Calculations on O_i in amorphous InGaZnO4 generated with a cooling rate of 270 K/ps (at a site where it rests at charge 0 as a peroxide ion, with O bonded to Zn at 2.00 Å, In at 2.07 Å, Ga at 2.30 Å, and O bonded to Ga at 1.95 Å, In at 2.31 Å, In at 2.56 Å) with HISS (remark: a learned potential made the glass; not checked against measurements, and a related check on crystals missed; a single hole may be bound too weakly; one site in one model; includes a lasting rearrangement of the glass) yield an effective correlation energy U of -0.42 eV.

Calculations on the B_C defect near the polar-face SiO2/4H-SiC interface (1.3 Å into the 4H-SiC from interface 1, the Si face, (0001), of 4H-SiC against SiO2, at a site bonded to 4 Si) with TASK (remark: one site in one model; includes a wider rearrangement of the stack; the same calculation in HSE06 missed its lab check) yield an effective correlation energy U (charge 0) of 2.18 eV.